Crystal; Space group; Method; Result
CaPbB4C4; I422; DFT (PBE); "density 4.801 g/cm³; mean distance to the nearest neighbour 1.805 Å; lattice constant a 5.381 Å; lattice constant c 8.089 Å; mean distance from Ca to its 16 nearest neighbours 2.882 Å; mean distance from Pb to its 16 nearest neighbours 2.882 Å"
TaW2N3; R32; DFT (PBEsol); "density 15.91 g/cm³; mean distance to the nearest neighbour 2.192 Å; lattice constant a 4.982 Å; lattice constant c 8.601 Å; mean distance from W to its 6 nearest neighbours 2.193 Å; mean distance from Ta to its 6 nearest neighbours 2.195 Å"
Ba5SrGaBiO2; Pmm2; DFT (r2SCAN); "density 5.721 g/cm³; mean distance to the nearest neighbour 2.899 Å; lattice constant a 5.329 Å; lattice constant b 5.432 Å; lattice constant c 10.88 Å; mean distance from Ba to its 2 nearest neighbours 2.713 Å"
SiGeN2O; Cc; DFT (r2SCAN); "density 3.751 g/cm³; mean distance to the nearest neighbour 1.692 Å; lattice constant a 9.127 Å; lattice constant b 5.634 Å; lattice constant c 4.984 Å; β of the conventional cell 90.74 °"
NbW3Se2S2Te4; Pm; PBE+D3(BJ); "density 8.767 g/cm³; mean distance to the nearest neighbour 2.549 Å; lattice constant a 5.872 Å; lattice constant b 3.368 Å; lattice constant c 13.19 Å; β of the conventional cell 90.61 °"
ordered Si0.75Ge0.25O2; P3; DFT (PBE); "density 2.359 g/cm³; mean distance to the nearest neighbour 1.642 Å; lattice constant a 5.116 Å; lattice constant c 8.844 Å; mean distance from Si to its 4 nearest neighbours 1.635 Å"
Li2ZnSi2O6; P2; DFT (PBE); "density 2.708 g/cm³; mean distance to the nearest neighbour 1.724 Å; lattice constant a 5.274 Å; lattice constant b 5.806 Å; lattice constant c 5.316 Å; β of the conventional cell 119.3 °"
Ba3Zr2Nb2O12; R-3m; DFT (PBEsol); "density 5.907 g/cm³; mean distance to the nearest neighbour 2.155 Å; lattice constant a 5.801 Å; lattice constant c 28.14 Å; mean distance from Ba to its 12 nearest neighbours 2.885 Å"